Computed values

r2SCAN+rVV10 run on Y3BiSb2 in P-3m1, #164 finished: unscreened Drude plasma frequency ħω_p = 2.24 eV, position of the lowest plasmon resonance = 14.94 eV, percentage of solar radiation absorbed by an opaque slab = 60 %, VLT (10 nm film) = 33 %, hyperbolic spectral bandwidth Δ(ħω) = 0.00 eV, avg. Im ε_inter for λ from 800 to 2500 nm = 8.4
r2SCAN run on SrPtGa3 in Cmcm, #63 finished: unscreened Drude plasma frequency ħω_p = 4.16 eV, lowest of the three principal unscreened plasma energies = 3.70 eV, position of the lowest plasmon resonance = 12.75 eV, LSPR quality factor −ε′/ε″ (λ = 633 nm) = 0.31, percentage of solar radiation absorbed by an opaque slab = 38 %, VLT (10 nm film) = 26 %
r2SCAN run on Ba2Pd5Cu5 in Pmmm, #47 finished: unscreened Drude plasma frequency ħω_p = 4.21 eV, lowest of the three principal unscreened plasma energies = 3.95 eV, LSPR quality factor −ε′/ε″ (λ = 633 nm) = 0.03, percentage of solar radiation absorbed by an opaque slab = 46 %, VLT (10 nm film) = 29 %, hyperbolic spectral bandwidth Δ(ħω) = 0.00 eV
r2SCAN run on SrCu2AlSe4 in I-42m, #121 finished: unscreened Drude plasma frequency ħω_p = 1.93 eV, lowest of the three principal unscreened plasma energies = 1.60 eV, position of the lowest plasmon resonance = 1.02 eV, optical transparency window width ΔE above the plasmon = 0.00 eV, percentage of solar radiation absorbed by an opaque slab = 77 %, VLT (10 nm film) = 76 %